TiCrC$_2$ (space group R3m) / hybrid DFT (HSE06) / formation energy: -0.19 eV per atom
HfCr$_5$Ga$_2$ (space group P-4m2) / DFT (r2SCAN) (remark: doubtful: the reference from which the result counts may be unsound) / formation energy: 0.21 eV per atom